DFT results

Compound  Case  Method  Remark  Result
c-C(CHCH₂)CHCHCHCHCH/Ru(101̄1)  -  rev-vdW-DF2  -  smallest bond length between C of the adsorbate and Ru of the surface 2.12 Å; longest C-C bond length in the adsorbate 1.47 Å
(Sc, Ta)-codoped t-ZrO₂ (P42/nmc) with dopants on 3.12% and 3.12% of cation sites, respectively  σ = 0, single SQS configuration, Zr₃₀ScTaO₆₄  DFT-r2SCAN  not checked against measurements  ⟨ε∞⟩ 5.08